Simulation summary

According to HSE06, orthorhombic TlAlO2 (space group C2221) has a formation enthalpy of -2.0 eV atom⁻¹.
At the r2SCAN+rVV10 level, PbBi2Nb2O9 (space group I4/mmm) shows a formation enthalpy of -2.2 eV atom⁻¹.
At the BEEF-vdW level, orthorhombic Lu2YPt (space group Pnma) shows a formation enthalpy of -0.7 eV atom⁻¹.
According to r2SCAN, Ni3Sb3Te (space group P3m1) has a formation enthalpy of -0.2 eV atom⁻¹.
At the r2SCAN level, CsNO2 (space group P3121) shows a formation enthalpy of -1.0 eV atom⁻¹. In the lab, CsNO2 (Pm-3m) shows a formation enthalpy of -85 kcal/mol (298 K).
According to r2SCAN+rVV10, triclinic CsLi4Pb2Cl13 (space group P-1) has a formation enthalpy of -1.5 eV atom⁻¹.
According to r2SCAN, triclinic MgMo6S8 (space group P-1) has a formation enthalpy of -0.9 eV atom⁻¹.
At the r2SCAN level, tetragonal BaPd2P2 (space group P4/mmm) shows a formation enthalpy of -0.9 eV atom⁻¹.
According to r2SCAN, tetragonal SrNi4Ga2 (space group P42/mnm) has a formation enthalpy of -0.2 eV atom⁻¹.
According to r2SCAN+rVV10, Cs2PtF4 (space group P4/mmm) has a formation enthalpy of -2.3 eV atom⁻¹.
According to r2SCAN, trigonal Gd3CNBr (space group P3m1) has a formation enthalpy of -1.3 eV atom⁻¹.
At the vdW-DF3-opt2 level, orthorhombic HfP2S6 (space group Fdd2) shows a formation enthalpy of -0.7 eV atom⁻¹.
According to r2SCAN+rVV10, rhombohedral CsYPo2 (space group R-3m) has a formation enthalpy of -1.4 eV atom⁻¹.
According to r2SCAN, monoclinic Ba3Ir2Ga2 (space group C2/m) has a formation enthalpy of -0.4 eV atom⁻¹.
At the PBE level, BaRh2P2 (space group I4/mmm) shows a formation enthalpy of -1.0 eV atom⁻¹.
At the r2SCAN level, tetragonal LaGaSi (space group I41md) shows a formation enthalpy of -0.8 eV atom⁻¹.
According to r2SCAN, SrTaN2 (space group R-3m) has a formation enthalpy of -1.2 eV atom⁻¹.
According to r2SCAN, monoclinic Cd2ZnTeO6 (space group P21/c) has a formation enthalpy of -1.3 eV atom⁻¹.
According to r2SCAN, cubic double perovskite Ba2BiTaO6 has a formation enthalpy of -2.8 eV atom⁻¹.
At the r2SCAN+rVV10 level, cubic antiperovskite lithium oxychloride shows a formation enthalpy of -2.0 eV atom⁻¹.
According to r2SCAN, rhombohedral Rh2IrPd (space group R-3m) has a formation enthalpy of 0.0 eV atom⁻¹.
At the PBE level, hexagonal CePa2 (space group P6/mmm) shows a formation enthalpy of 0.2 eV atom⁻¹.
At the r2SCAN+rVV10 level, ThNI (space group P4/nmm) shows a formation enthalpy of -2.1 eV atom⁻¹.
At the PBE level, tetragonal Zr2Ir (space group I4/mcm) shows a formation enthalpy of -0.7 eV atom⁻¹.
At the PBE level, tetragonal Pt2Zn (space group I4/mmm) shows a formation enthalpy of -0.4 eV atom⁻¹.
According to vdW-DF-cx, monoclinic ZnIn2O2Cl4 (space group C2/m) has a formation enthalpy of -1.4 eV atom⁻¹.
At the r2SCAN+rVV10 level, CuZn2AlS4 (space group Pnma) shows a formation enthalpy of -0.9 eV atom⁻¹.
At the r2SCAN level, trigonal Os2Ir2Pt (space group P3m1) shows a formation enthalpy of 0.0 eV atom⁻¹.
At the r2SCAN level, cubic BaPtP (space group P213) shows a formation enthalpy of -1.3 eV atom⁻¹.
At the r2SCAN+rVV10 level, beta-scandium oxyhydroxide shows a formation enthalpy of -2.9 eV atom⁻¹. In experiments on ScO(OH) (orthorhombic), the formation enthalpy is -1093.3 kJ/mol (298 K).
According to r2SCAN, monoclinic NdIrGe3H (space group Cm) has a formation enthalpy of -0.5 eV atom⁻¹.
According to r2SCAN+U, La2CeNiO6 (space group P4/mmm) has a formation enthalpy of -3.2 eV atom⁻¹.